Task: estimate the BEEF-vdW result for LaY5AsP5 in P1 (remark: doubtful: it includes the strain energy of another functional's geometry).
Answer: mixing enthalpy with respect to C2/m LaY5As6 and C2/m LaY5P6 2.784 meV per atom